Formula, Symmetry, Method, Shear modulus [GPa], Young's modulus [GPa], Poisson ratio, Density [g/cm³], Hydrostatic bulk modulus [GPa], Universal anisotropy index
BaMg₂BiSb, "P3m1, trigonal", r²SCAN+rVV10, 26.3, 64.5, 0.22, 5.21, 38.9, 0.36
TaMn₄Zn, "F4̄3m, cubic", DFT-r2SCAN, 88.8, 215, 0.21, 9.67, 124, 0.09